First-principles data

Q: What does r2SCAN+rVV10 give for Ta<sub>3</sub>As<sub>2</sub>O<sub>10</sub>F (space group C2)?
A: The net moment is 0.00 μB per atom.

Task: estimate the r²SCAN result for lead chromium oxide (Pb<sub>6</sub>Cr<sub>2</sub>O<sub>9</sub>) (space group R32).
Answer: net moment 0.00 μB per atom

Task: estimate the PBE0 result for Ba<sub>2</sub>Mg(CO<sub>3</sub>)<sub>2</sub>(C<sub>2</sub>O<sub>4</sub>) (space group P-1).
Answer: net moment 0.00 μB per atom

Task: estimate the r²SCAN result for erbium indium antimonide (Er<sub>4</sub>InSb<sub>5</sub>) (space group R-3m) (remark: 4f moments left out).
Answer: net moment 0.00 μB per atom

Task: estimate the r2SCAN+U result for CsCr2F6 (space group C2).
Answer: net moment 0.00 μB per atom

Task: estimate the r²SCAN result for Sc<sub>3</sub>Ir<sub>3</sub>Si<sub>2</sub>B (space group P-62m).
Answer: net moment 0.00 μB per atom

Q: What does r2SCAN+rVV10 give for Ca<sub>3</sub>Si<sub>8</sub>P<sub>8</sub>Cl<sub>6</sub> (space group C2)?
A: The net moment is 0.00 μB per atom.

Task: estimate the r²SCAN result for K2LiFeO4 (space group C2).
Answer: net moment 0.00 μB per atom

Q: What does r2SCAN+rVV10 give for Cs<sub>3</sub>Sb<sub>2</sub>Br<sub>9</sub> (space group P-3m1)?
A: The net moment is 0.00 μB per atom.

Q: What does r²SCAN give for NaCrFeP2 (space group P4/nmm)?
A: The net moment is 0.00 μB per atom.

Task: estimate the r²SCAN result for europium hafnium zirconium nitride (EuHfZr<sub>2</sub>N<sub>4</sub>) (space group R-3m).
Answer: net moment 0.00 μB per atom

Task: estimate the r2SCAN+rVV10 result for HfGeS<sub>3</sub> (space group Pnma).
Answer: net moment 0.00 μB per atom